Calculated properties

monoclinic dysprosia (C2/m), (100) face, DyO termination above O, from the bulk band edges by HSE06 (remark: 4f levels left out) → ionization potential (IP) 5.3 eV
Li4NpO5 (I4/m), (001) surface, ending in Li4NpO5 over Li4NpO5, from the bulk band edges by HSE06 → ionization potential (IP) 5.9 eV
C8H10K2N2Zn (C2/c), (010) surface, ending in 2 H over half a plane of H and 2 C, from the bulk band edges by r²SCAN+rVV10 → ionization potential (IP) 5.7 eV
cristobalite-like germanium diselenide (I4̄2d), (112) face, 0.5 Se (out of 2 Se) termination above Ge, from the bulk band edges by HSE06 → ionization potential (IP) 6.0 eV
tetragonal FeIn(AsO₄)₂ (I4̄m2), (101) face, Fe termination above 2 O, from the bulk band edges by HSE06 → ionization potential (IP) 8.8 eV
Tutton salt Cs₂Cr(SO₄)₂·6H₂O, (102̄) face, 2 H termination above O, from the bulk band edges by HSE06 → ionization potential (IP) 4.3 eV
orthorhombic MgMn₂Se₃ (Immm), (103) face, MgMn₂Se₃ termination above MgMn₂Se₃, from the bulk band edges by r²SCAN → ionization potential (IP) 4.8 eV
monoclinic HfZrO₄ (HZO) (P2₁/c), (100) face, O termination above Hf, from the bulk band edges by r²SCAN → ionization potential (IP) 6.9 eV
LiLa2HO3 (Immm), (011) surface, ending in half a plane of LiH over O, from the bulk band edges by HSE06 → ionization potential (IP) 5.3 eV
BaNi2S4 (P21/m), (001) surface, ending in BaS over BaS, from the bulk band edges by r²SCAN → ionization potential (IP) 4.3 eV
cubic Hf₃GeO₈ (P4̄3m), (110) face, 2 O termination above 2 Hf, from the bulk band edges by r²SCAN → ionization potential (IP) 7.1 eV
monoclinic PbGe(PO₄)₂ (C2/c), (201̄) face, half a plane of PbO₂ termination above 2 O, from the bulk band edges by r²SCAN → ionization potential (IP) 8.0 eV
BaGeO3 (P212121), (001) surface, ending in O over Ba, from the bulk band edges by r²SCAN → ionization potential (IP) 5.8 eV
Na2ZrGe2O7 (P-1), (1-10) surface, ending in O over O, from the bulk band edges by HSE06 → ionization potential (IP) 7.2 eV
Zr3GeO8 (I-42m), (101) surface, ending in O over Zr, from the bulk band edges by r²SCAN → ionization potential (IP) 6.6 eV
delafossite AgRhO2 (R-3m), (0001) surface, ending in Ag over O, from the bulk band edges by HSE06 → ionization potential (IP) 5.5 eV
hexagonal Cs₃Nb₂Br₉ (P6₃/mmc), (0001) face, Cs termination above 3 Br, from the bulk band edges by r²SCAN+rVV10 → ionization potential (IP) 4.4 eV
orthorhombic SrCuV₂O₇ (Pnma), (100) face, O termination above O and V, from the bulk band edges by r²SCAN → ionization potential (IP) 8.6 eV
monoclinic Ca₅P₈ (C2/m), (101̄) face, P termination above P and Ca₅P₄, from the bulk band edges by r²SCAN → ionization potential (IP) 4.5 eV
monoclinic La₂AgP₂O (C2/m), (201̄) face, La termination above P, from the bulk band edges by HSE06 → ionization potential (IP) 4.1 eV
monoclinic Ba₂Pd(AsO₄)₂ (C2/m), (101̄) face, O termination above O, from the bulk band edges by HSE06 → ionization potential (IP) 7.5 eV
tetragonal Zr₃SiO₈ (I4̄2m), (101) face, O termination above Zr and O, from the bulk band edges by r²SCAN → ionization potential (IP) 6.5 eV
cubic MgSc₂S₄ (magnesium scandium sulfide) (Fd3̄m), (111) face, half a plane of Sc termination above Mg, from the bulk band edges by r²SCAN → ionization potential (IP) 5.5 eV
monoclinic LaCuMgSe₃ (P2₁/m), (100) face, Se termination above Mg, from the bulk band edges by r²SCAN → ionization potential (IP) 5.4 eV